First-principles data

DFT (r2SCAN) run on Sr2SiF8 [C2/m], +3% uniaxial deformation along [001] (remark: without LO-TO splitting) finished: highest Γ-point phonon frequency = 801 1/cm
DFT (PBEsol) run on La2NiCuGe2 [P-6m2] (remark: without LO-TO splitting) finished: highest Γ-point phonon frequency = 233 1/cm
r²SCAN+D3(BJ) run on RbSc2Cl7 [Cmmm], +3% biaxial strain in the (001) plane, other dimensions held (remark: without LO-TO splitting) finished: highest Γ-point phonon frequency = 275 1/cm
hybrid DFT (HSE06) run on HfSn2 [Cmcm], -2.25% equibiaxial strain in (001) (remark: without LO-TO splitting) finished: highest Γ-point phonon frequency = 184 1/cm